Simulation summary

GaSb [F-43m], [111] tensile deformation with full transverse and shear relaxation by r2SCAN meta-GGA → Young's modulus (at small strain) 102 GPa